Simulation summary

LiCuIn2S4 (I-4, tetragonal)
functional: PBE
mean electron mass: 0.15 electron masses

RuPdSi4 (R-3m), on the lattice of RuCoSi4
functional: PBEsol
density of states within about 0.2 eV of the Fermi level: 0.338 states/eV per atom

rock-salt cesium bromide (Fm-3m, cubic), biaxially strained by -4.5% in the (001) plane
functional: PBEsol+D3(BJ)
lowest optical phonon at the zone centre (negative if imaginary): 73.59 cm⁻¹

Zr2S2SeTe, 2D slab
functional: PBE
calculated smallest direct gap: 0.255 eV

Al3In (Pm-3m), -0.75% biaxial strain in the (111) plane
functional: PBE
volume: 19.1 Å³ per atom

platinum ditelluride (PtTe2), 2D slab, +0.75% uniaxial strain along the shortest lattice vector
functional: PBE
remark: doubtful
mean electron mass: 0.21 electron masses

gold (Au)
functional: revPBE
elastic constant C44: 25.24 GPa
expt.: C44 = 42.3 GPa (single crystal, 298 K)

SnWO5 (Amm2, orthorhombic)
functional: PET-OMat-S (machine-learned potential)
volume: 14.6 Å³ per atom